DFT results

At the r2SCAN with HSE06 band edges level, a vacancy on the strontium sublattice (VSr) in Sr2ZnS3 in Pnma, #62 (Wyckoff position 4c at (0.24, 0.25, 0.96), growth conditions giving the defect its lowest formation energy) (remark: further charges may be stable) shows a formation energy in the +4 charge state with the Fermi level at the valence band maximum of 0.93 eV, a formation energy in the +2 charge state with the Fermi level at the valence band maximum of 0.58 eV, a formation energy in the +1 charge state with the Fermi level at the valence band maximum of 1.91 eV, a formation energy in the 0 charge state with the Fermi level at the valence band maximum of 1.90 eV and a formation energy in the -2 charge state with the Fermi level at the valence band maximum of 3.94 eV.